Calculated properties

formula	case	theory	remark	result
protonolysis reaction WBr₄I(g) + HI(g) → WBr₃I₂(g) + HBr(g)	-	CCSD(T)//ωB97X-D3(BJ)	the same calculation in ωB97M-V missed its lab check on transition metals' reaction enthalpies; strong spin-orbit coupling is left out	reaction enthalpy at 298 K -2.1 kJ/mol
BP:Te (F-43m, [Te] = 1.3×10²¹ cm⁻³, 3.12% of the P sublattice)	periodic array of neutral dopants, at the undoped r2SCAN lattice, no spin-orbit coupling	r2SCAN	not checked against measurements	Fermi level above the conduction band edge (undoped host with as many electrons in rigid bands) 0.304 eV; density of states at the Fermi level (undoped host with as many electrons in rigid bands) 6.9e+21 per eV per cm³
bare (001) surface of the monoclinic polymorph of ZrO₂	ordered monolayer of the phosphonic acid C6H7O3P (R-PO(OH)2 → RPO3H* + H*, R = phenyl, H* on a surface anion), 2.48 molecules per nm², 2 per cell	optB88-vdW on rev-vdW-DF2 geometries	not checked against measurements; the surface may rebuild to a lower form; protons moved, so the layer isn't quite the equation's product; includes a rearrangement of the surface	reaction energy per molecule (from the uncoated surface and the gas, negative if favourable) -4.03 eV
gas-phase protolysis Sc(Me-amd)Cp2 + HCOOH → Sc(HCOO)Cp2 + HMe-amd	HMe-amd: N,N'-dimethylacetamidine, Me-amd: N,N'-dimethylacetamidinate	ωB97X-D3(BJ)	-	Sc-N distance (reacting bond in the first reactant) 2.18 Å; Sc-N Mayer bond order (reacting bond in the first reactant) 1.16; Hirshfeld charge on the Sc in the first reactant 0.42 e; H-O distance (reacting bond in the second reactant) 0.97 Å; H-O Mayer bond order (reacting bond in the second reactant) 0.95